DFT results

At the transition-state theory on HSE06-D3(BJ)//r2SCAN+rVV10 level, the reaction [C6H5S]* + HfCl4 → Cl* + [C6H5S]HfCl3 at a full inhibitor layer of benzenethiol (bound by PhSH + NH2* → C6H5S* + NH3; 3.4 per nm²), less one molecule per cell, on amorphous Si3N4 with 4.3 NH2 and 4.3 NH per nm² (1.16 nm² cell, gas at 10 Pa) (remark: not checked against measurements; an unconfirmed saddle; its edge-sharing tetrahedra may be unusually reactive; one patch of a glass that a learned potential made; the slab has a lower form; with estimated vibrations) shows a common logarithm of the forward reaction rate coefficient (per second, from the adsorbed state) at 250 °C of -6.0.
At the LAK on r2SCAN geometries level, an O atom (bonded to 1 In and 3 Zn; 2.95 Å from the defect) at an O vacancy holding one H (charge +1; as H on metal; the missing O was bonded to 2 Ga and 1 Zn; nearest metals Ga at 1.8 Å, Zn at 2.0 Å, Ga at 2.8 Å, Zn at 3.2 Å and In at 3.3 Å) in a-InGaZnO4 (remark: such values missed their lab check; a learned potential made the glass; the sign means little, as η is near 1) shows an electric quadrupole coupling constant C_Q of the O-17 nucleus of 1.97 MHz.